Simulation summary

| Crystal | Symmetry | Method | Result |
|---|---|---|---|
| Tl₃CeBi₂Se₆ | #12 | r2SCAN+rVV10 | electrons per atom (filled shells, Bi 6s) 2.0; band centre from the valence band top (filled shells, Bi 6s) -11.06 eV; electrons per atom (filled shells, Bi 6p) 2.3; electrons per atom (filled shells, Se 4p) 4.6; band centre from the valence band top (filled shells, Se 4p) -2.90 eV |
| LiGdAu$_{2}$ | P6$_{3}$/mmc | r2SCAN | calculated band gap 0.0 eV |